{"compound": "La2PdO2", "space_group": "I4/mmm", "system": "(100) surface, 7.9 Å film", "method": "AM05", "calculated min. direct gap [eV]": 0.447}
{"compound": "(001) GeNb4Se8 surface", "space_group": "F-43m", "system": "thickness t = 5.2 Å", "method": "HSE12", "calculated min. direct gap [eV]": 0.580}
{"compound": "MgO6Si2Sn", "space_group": "R3", "system": "2D sheet, 2 monolayers", "method": "PBEsol+D3(BJ)", "calculated min. direct gap [eV]": 2.813}
{"compound": "Ga3NP2", "space_group": "Imm2", "method": "HSEsol", "calculated min. direct gap [eV]": 1.073}